First-principles data

formula & symmetry & system & functional & remark & result \\
\hline
c-BN & - & interstitial O atom & r2SCAN with HSE06 band edges & a lower state may be missing & zero-phonon line for electron capture in charge state +1 4.18 eV; structural relaxation energy after a defect of charge +1 captures an electron 0.58 eV; average phonon energy for electron capture in charge state +1 148 meV; S (Huang–Rhys, lower bound) for e⁻ capture at q = +1 3.9; classical barrier for nonradiative electron capture in the +1 charge state 5.54 eV; emission linewidth at 300 K for electron capture by the +1 charge state 0.69 eV \\
GaAl7N8 & Cm & Cd on Al's site, an ordered alloy, on the 2a site with 4 N neighbours at a mean 1.90 Å & DD-RSH-CAM & a lower state may be missing; this method missed its lab check on levels & zero-phonon line for electron capture in charge state 0 4.48 eV; structural relaxation energy after a defect of charge 0 captures an electron 0.70 eV; average phonon energy for electron capture in charge state 0 75 meV; S (Huang–Rhys, lower bound) for e⁻ capture at q = 0 9.3; classical barrier for nonradiative electron capture in the 0 charge state 5.13 eV; peak emission energy E_em for electron capture at charge 0 (if radiative) 3.79 eV \\
tetragonal ordered Ge₀.₂₅Si₀.₇₅ & P4̄m2 & Cu dopant on a Ge site, an ordered alloy & DD-RSH-CAM & this method missed its lab check on levels & ZPL position for hole capture by a center of charge -1 0.45 eV; reorganization energy for hole capture by the q = -1 defect 0.17 eV; mean energy of the phonons coupled to hole capture by a centre of charge -1 31 meV; Huang–Rhys factor (lower bound) for hole capture in the -1 charge state 5.6; classical hole capture barrier from the configuration coordinate diagram (initial charge -1) 0.11 eV; peak emission energy E_em for hole capture at charge -1 (if radiative) 0.28 eV \\
B-Ta2O5 & C2/c & interstitial Ar & r2SCAN with HSE06 band edges & a lower state may be missing; the carriers may be the host's own; the guest may have taken a host atom's site & zero-phonon line for electron capture in charge state +3 3.12 eV; structural relaxation energy after a defect of charge +3 captures an electron 0.87 eV; emission linewidth at 300 K for electron capture by the +3 charge state 0.63 eV \\
wurtzite BeO & - & Ru dopant on a Be site & HSE06 & - & ZPL position for hole capture by a center of charge -1 5.58 eV; reorganization energy for hole capture by the q = -1 defect 1.49 eV; mean energy of the phonons coupled to hole capture by a centre of charge -1 82 meV; Huang–Rhys factor (lower bound) for hole capture in the -1 charge state 18.1; classical hole capture barrier from the configuration coordinate diagram (initial charge -1) 2.79 eV; peak emission energy E_em for hole capture at charge -1 (if radiative) 4.08 eV \\
α-quartz SiO₂ & P3₂21 & interstitial Pd atom & DD-RSH-CAM & a lower state may be missing; this method missed its lab check on levels & ZPL position for hole capture by a center of charge 0 6.83 eV; reorganization energy for hole capture by the q = 0 defect 1.64 eV; mean energy of the phonons coupled to hole capture by a centre of charge 0 71 meV; classical hole capture barrier from the configuration coordinate diagram (initial charge 0) 4.11 eV; peak emission energy E_em for hole capture at charge 0 (if radiative) 5.19 eV; spectral width of the emission at T = 300 K (h⁺ capture, initial q = 0) 0.86 eV \\
2H-WS₂ & - & Na dopant on a W site & DD-RSH-CAM & - & ZPL position for hole capture by a center of charge -2 1.00 eV; reorganization energy for hole capture by the q = -2 defect 0.04 eV; peak emission energy E_em for hole capture at charge -2 (if radiative) 0.96 eV; spectral width of the emission at T = 300 K (h⁺ capture, initial q = -2) 0.11 eV \\
GaAl3P4 & P-43m & Bi on P's site, an ordered alloy & DD-RSH-CAM & - & zero-phonon line for electron capture in charge state +1 2.15 eV; structural relaxation energy after a defect of charge +1 captures an electron 0.33 eV; average phonon energy for electron capture in charge state +1 32 meV; S (Huang–Rhys, lower bound) for e⁻ capture at q = +1 10.2; classical barrier for nonradiative electron capture in the +1 charge state 2.55 eV; peak emission energy E_em for electron capture at charge +1 (if radiative) 1.82 eV \\